* K<sub>2</sub>TlInBr<sub>4</sub> (P2/m, No. 10): MACE-MPA-0 (machine-learned potential) energy of formation -1.40 eV per atom
* ZrTiNbN<sub>3</sub> (P3m1, No. 156): RPA@r2SCAN energy of formation -1.54 eV per atom
* LaP<sub>2</sub>O<sub>4</sub>I (P4/mmm, No. 123): HSE06 hybrid DFT energy of formation -1.34 eV per atom
* Hf2Zr3In (P4/mmm): r2SCAN meta-GGA energy of formation -0.12 eV per atom
* CaPd<sub>2</sub>Sn (R-3m, No. 166): PET-MAD-S 1.6 (machine-learned potential) energy of formation -0.75 eV per atom
* Ba4N2Se (Cmcm): r2SCAN+rVV10 (remark: doubtful: it includes the strain energy of another functional's geometry) energy of formation -1.10 eV per atom
* Hf<sub>2</sub>TiC<sub>3</sub> (I4/mmm, No. 139): r2SCAN+SOC energy of formation -1.06 eV per atom
* TaAg<sub>2</sub>In (F-43m, No. 216): GGA-PBEsol energy of formation 0.39 eV per atom
* NiRu (P4/mmm): RPA@PBEsol (remark: doubtful: it includes the strain energy of another functional's geometry) energy of formation 0.19 eV per atom
* Cd<sub>5</sub>STe<sub>4</sub> (I-4m2, No. 119): PET-OMAD-S (machine-learned potential) energy of formation -0.41 eV per atom
* TlHfS<sub>2</sub>Cl (P2<sub>1</sub>/m, No. 11): DFT-LDA energy of formation -1.44 eV per atom
* CaZrCl<sub>6</sub> (Fm-3m, No. 225): PET-MAD-S 1.6 (machine-learned potential) energy of formation -2.29 eV per atom
* Y<sub>3</sub>Pd<sub>2</sub>Cu (P4/mmm, No. 123): SG4 energy of formation -0.62 eV per atom
* TiIrAl<sub>3</sub> (P3m1, No. 156): r2SCAN+rVV10+SOC energy of formation -0.52 eV per atom
* Ir<sub>2</sub>O<sub>3</sub> (R-3c, No. 167): r2SCAN meta-GGA energy of formation -0.48 eV per atom
* La<sub>2</sub>GaSe (R-3m, No. 166): HSE06 hybrid DFT energy of formation -1.38 eV per atom
* stannite-type Ag<sub>2</sub>ZnSnS<sub>4</sub>: PET-MAD-S 1.6 (machine-learned potential) energy of formation -0.51 eV per atom
* KPN2 (Fd-3m): GGA-PBEsol (remark: doubtful) energy of formation -0.65 eV per atom
* Zn<sub>2</sub>HfSnO<sub>6</sub> (R3, No. 146): RPA@r2SCAN energy of formation -2.31 eV per atom
* HfSn<sub>3</sub>Zr<sub>4</sub>N<sub>2</sub> (Fmmm, No. 69): MS-B86bl energy of formation -0.39 eV per atom
* TiAgZnIn (P4mm, No. 99): r2SCAN meta-GGA energy of formation -0.14 eV per atom
* Cu2ZnIn2Se5 (Cm): MACE-MPA-0+D3(BJ) (machine-learned potential) energy of formation -0.46 eV per atom
* In<sub>2</sub>GaBP<sub>4</sub> (Pmm2, No. 25): GGA-PBEsol energy of formation -0.11 eV per atom
* MnFeCo6B4 (Amm2): GGA-PBEsol energy of formation -0.33 eV per atom
* BaRhSnGe<sub>2</sub> (I4mm, No. 107): GGA-PBEsol energy of formation -0.62 eV per atom
* Rb2CdCl4 (I4/mmm): rSCAN (remark: doubtful: it includes the strain energy of another functional's geometry) energy of formation -1.88 eV per atom
* antiperovskite Co<sub>3</sub>AlC: HSE06 hybrid DFT (remark: doubtful: the cells may be in different spin or electronic states, so their differences needn't come from the stated change) energy of formation 0.13 eV per atom
* Re<sub>4</sub>S<sub>3</sub>Se<sub>5</sub> (P3m1, No. 156): HSE06+D3(BJ) energy of formation -0.25 eV per atom
* AgAl<sub>2</sub>O<sub>3</sub>Br (Cm, No. 8): SevenNet-0 (machine-learned potential) energy of formation -2.04 eV per atom
* LuInNb2O8 (Cm): SevenNet-l3i5 (machine-learned potential) energy of formation -2.61 eV per atom
* BaSn<sub>2</sub> (Pnma, No. 62): GGA-PBEsol energy of formation -0.61 eV per atom
* BaMg2Ge2 (I4/mmm): BEEF-vdW energy of formation -0.47 eV per atom